{"compound": "freestanding HfO2 membrane with (010) faces and 7 cation layers, derived from the monoclinic P21/c polymorph", "system": "no adsorbates", "method": "LDA on r2SCAN+rVV10 geometries", "remark": "not checked against measurements", "surface energy (mean of both faces) [J m⁻²]": 1.76, "total energy relative to the bulk m-phase (P21/c) [meV per cation]": 412.9, "magnitude of the vacuum-level offset between the two faces [eV]": 0.00}
{"compound": "the gas-phase ion-pair formation e⁻ + CFBr → CF⁺ + Br⁻ + e⁻", "method": "B2GP-PLYP-D3(BJ)//ωB97X-D3(BJ)", "remark": "not checked against measurements", "thermochemical threshold at 0 K [eV]": 8.57}
{"compound": "the reaction cyclo[CCHCH(O)CHCHCH]* → cyclo[CCCH(O)CHCHCH]* + H* on Mo(110)", "method": "RPBE//rev-vdW-DF2", "remark": "not checked against measurements", "ΔEr (each adsorbed species calculated separately) [eV]": -0.04}
{"compound": "glassy TiO2", "system": "one H2 molecule", "method": "transition-state theory on PBE0-D3(BJ) on r2SCAN+rVV10 geometries", "remark": "not checked against measurements; a learned potential made the glass; for the intact gas, which may also react with the glass; uncertain by an order of magnitude or more; a real film may be far more permeable; in some cells a lower path may be missing", "log10 permeability in mol/(m s Pa) at 25 °C (dilute-gas limit, median of 5 cells)": -39.2, "log10 permeability in mol/(m s Pa) at 200 °C (dilute-gas limit, median of 5 cells)": -29.7, "log10 permeability in mol/(m s Pa) at 400 °C (dilute-gas limit, median of 5 cells)": -24.9}
{"compound": "gaseous BHBr⁻", "system": "singlet, anion of: bromohydridoboron", "method": "ωB97X-D3(BJ)", "E_ZPE [eV]": 0.224}
{"compound": "aqueous conversion of [Hf(H3SiO4)2(OH)2(H2O)2] (octahedral, singlet, ligand bound by 2 O, protonated at O ×6) to [Hf(H3SiO4)2(OH)2(H2O)] (trigonal bipyramidal, singlet, ligand bound by 2 O, protonated at O ×6)", "system": "balanced by liquid water; ligand, in any protonation state: silicate", "method": "PBE0-D3(BJ)/SMD//B3LYP-D4 with no outer waters", "remark": "not checked against measurements", "standard Gibbs free energy change at 25 °C [kJ mol⁻¹]": 16.4}
{"compound": "gas-phase reaction SnEt4 + H2O → SnEt3(OH) + C2H6", "method": "ωB97M-V//PBE0-D3(BJ)", "remark": "not checked against measurements", "reaction enthalpy at 298 K [kJ mol⁻¹]": -53.8, "G(products) − G(reactants) at 298 K and 1 bar [kJ mol⁻¹]": -61, "G(products) − G(reactants) at 500 K and 1 bar [kJ mol⁻¹]": -67, "G(products) − G(reactants) at 700 K and 1 bar [kJ mol⁻¹]": -72}
{"compound": "gaseous InHF", "system": "name: fluorohydridoindium", "method": "ωB97M-V//ωB97X-D3(BJ)", "remark": "not checked against measurements", "vertical ionisation energy (VIE) [eV]": 8.74, "adiabatic ionization energy [eV]": 7.66, "vertical electron affinity (VEA) [eV]": 1.62, "AEA [eV]": 1.99, "negative-ion vertical detachment energy [eV]": 2.22}
{"compound": "non-polar Pbcn phase of Hf0.5Zr0.5O2 with 12.5% of the cations replaced by Lu and 12.5% by Nb", "system": "fully relaxed, single Hf12Zr12Lu4Nb4O64 SQS", "method": "HSE06 on r2SCAN+rVV10 geometries", "remark": "not checked against measurements", "total energy relative to the ferroelectric orthorhombic phase (Pca21) [meV per formula unit]": -4.5}
{"compound": "gas-phase dissociative ionization e⁻ + SnCl2(NMe2)2 → SnCl(NMe2)2 + Cl⁺ + 2 e⁻", "method": "PBE0-D3(BJ)//ωB97X-D3(BJ)", "remark": "not checked against measurements", "thermochemical threshold at 0 K [eV]": 16.52}
{"compound": "wurtzite AlN with Zn on 8.33% of the cation sites and V on 4.17% of the cation sites", "system": "stress-free, one quasi-random Al42Zn4V2N48 cell", "method": "DFT-LDA", "basal-plane static dielectric constant at fixed strain": 9.06, "ε33^S (static)": 10.73}
{"compound": "TaC (tantalum(IV) carbide)", "space_group": "Fm-3m", "system": "Cl hopping between interstitial positions, stable configuration: substitutional Cl on the C sublattice plus the ejected C atom", "method": "r2SCAN + harmonic transition-state theory", "remark": "not checked against measurements; the small cell strains the interstitial, raising its energy; the small cell strains the saddle, raising its energy; a lower path may have been missed; most of the impurity would be trapped at vacancies, so a measured diffusivity would be lower", "log₁₀ D (D in m²/s) at 100 °C": -56.8, "log₁₀ D (D in m²/s) at 400 °C": -34.8, "log₁₀ D (D in m²/s) at 800 °C": -24.6, "apparent activation energy of the diffusion coefficient at 400 °C [eV]": 3.66, "common logarithm of the diffusion frequency factor D₀ in m²/s at 400 °C": -7.4}
{"compound": "ZnInGaO4", "space_group": "R3m", "system": "B on Ga's site, ordered model, neutral", "method": "DFT (PBEsol)", "remark": "its small supercell probably lowers the symmetry", "d(B–O) for the 5th nearest O atom [Å]": 3.25, "bond-stretching force constant k between B and its 5th closest O atom [eV/Å²]": -0.6}
{"compound": "amorphous In-Zn oxide (In:Zn = 1:5)", "system": "In atom (neighbours O at 2.16, 2.17, 2.17 and 2.23 Å; H at 1.76 Å; nearest metal Zn at 3.05 Å; 1.76 Å from the defect) at an O vacancy holding two H (charge +2; as one H on metal and a hydroxyl; the missing O was bonded to 3 In; nearest metals In at 2.1 Å, In at 2.2 Å, In at 2.9 Å, Zn at 3.5 Å and In at 3.6 Å)", "method": "r2SCAN meta-GGA", "remark": "such values missed their lab check, which had only other elements; a learned potential made the glass", "nuclear quadrupole interaction constant C_Q(¹¹⁵In) [MHz]": -212, "quadrupole asymmetry parameter η": 0.55}
{"compound": "MoSi2", "space_group": "I4/mmm", "system": "free-standing 0.45 nm thick (110) film, 2 atomic layers, 300 K, current along [1-10]", "method": "RPBE on rescaled r2SCAN geometries", "remark": "not checked against measurements", "width-normalised Sharvin conductance GSh/W [G₀/nm]": 4.49, "specific ballistic conductance Gb/A [×10¹⁵ S/m²]": 0.762, "bulk-normalized ballistic conductance per area": 6.58, "fraction of bulk conductivity at the same constant scattering time": 5.25}
{"compound": "aqueous conversion of [Ba(NH3)(H2O)8]²⁺ (capped square antiprismatic, singlet) to [Ba(NH3)(H2O)6]²⁺ (capped trigonal prismatic, singlet)", "system": "reaction balanced with liquid water", "method": "LC-ωPBE-D3(BJ)/SMD//B3LYP-D4 with no outer waters", "remark": "not checked against measurements", "standard Gibbs free energy change at 25 °C [kJ mol⁻¹]": -19.5}
{"compound": "non-crystalline Ga2O3", "system": "Ga atom (bonded to 4 O; 2.58 Å from the defect) at interstitial H (charge -1; as a hydroxyl; nearest metals Ga at 2.3 Å, Ga at 2.5 Å, Ga at 2.6 Å, Ga at 2.9 Å and Ga at 3.2 Å)", "method": "LAK on r2SCAN geometries", "remark": "such values missed their lab check; a learned potential made the glass; metals trap two of the electrons, and in HSE06 such forms are almost never as stable as charge +1; includes a lasting rearrangement of the glass", "NQCC C_Q for Ga-71 [MHz]": 24.9}
{"compound": "[NbOF5]²⁻ in aqueous solution", "system": "S = 0 state in an octahedral environment", "method": "B3LYP-D4/C-PCM with no outer waters", "minimum Nb–F bond length [Å]": 1.970, "longest Nb–F bond length [Å]": 2.097, "r(Nb-oxo) [Å]": 1.761}
{"compound": "gas-phase reaction SEt2 → SEt + Et", "method": "a collision-limit estimate on CCSD(T)//PBE0-D3(BJ)", "remark": "not checked against measurements", "maximum possible log10 k∞ at 200 °C, k∞ in s⁻¹": -12.9, "maximum possible log10 k∞ at 300 °C, k∞ in s⁻¹": -7.1, "maximum possible log10 k∞ at 400 °C, k∞ in s⁻¹": -3.1}
{"compound": "2H-tungsten(IV) sulfide", "space_group": "P63/mmc", "system": "interstitial As atom", "method": "HSE06 hybrid DFT", "remark": "a lower state may be missing; a charge may not be stable; this method missed its lab check", "double donor level (2+/+) above Ev [eV]": 0.30, "double donor level (2+/+) below Ec [eV]": 1.29}
{"compound": "interstitial nitrogen at the Σ3 (111)[1-10] symmetric tilt GB in IrAl (CsCl structure type)", "system": "best interstitial site found, one segregated atom per 0.62 nm² of boundary plane", "method": "r2SCAN meta-GGA", "remark": "not checked against measurements", "E_segr vs interstitial solute in bulk IrAl (<0 = bound) [eV]": -2.52}
{"compound": "cluster of 6 Au atoms on Rh(111)", "system": "lowest-energy geometry found, no chemical reaction with the support", "method": "r2SCAN+rVV10", "remark": "this method missed its lab check; a larger cell may hold a lower, longer shape; the slab's magnetism may be an artefact", "average adatom–adatom binding energy per atom of the cluster, isolated-adatom reference (positive = attractive) [eV]": 0.31, "energy to remove one atom from the cluster as an isolated adatom [eV]": 0.54, "ΔE per atom relative to bulk metal [eV]": 0.04, "per-atom atomisation energy of the adsorbed cluster into gas-phase atoms, leaving the clean slab [eV]": 3.78, "energy required to break up into separate 4- and 2-atom clusters on the surface [eV]": 0.84, "energy required to break up into separate 3- and 3-atom clusters on the surface [eV]": 0.79}
{"compound": "gas-phase reaction Ru(CO)4(PEt3) → Ru(CO)3(PEt3) + CO", "method": "a collision-limit estimate on CCSD(T)//PBE0-D3(BJ)", "remark": "not checked against measurements", "maximum possible log10 k∞ at 200 °C, k∞ in s⁻¹": 3.4, "maximum possible log10 k∞ at 300 °C, k∞ in s⁻¹": 6.0, "maximum possible log10 k∞ at 400 °C, k∞ in s⁻¹": 7.8}
{"compound": "amorphous indium gallium zinc oxide with an atomic ratio of In:Ga:Zn = 1:2:1", "system": "H atom (of a hydroxyl; nearest O at 0.981 and 1.87 Å; its O has Ga at 1.92 Å (which has 4 O), Ga at 1.99 Å (5 O)) at interstitial H (charge +1; as a hydroxyl; nearest metals Ga at 2.4 Å, Ga at 2.4 Å, Ga at 2.7 Å, Ga at 2.8 Å and Ga at 3.2 Å)", "method": "r2SCAN meta-GGA", "remark": "such values missed their lab check, which had only other elements; a learned potential made the glass; includes a lasting rearrangement of the glass", "C_Q(²H) [MHz]": 0.242, "quadrupole asymmetry parameter η": 0.09}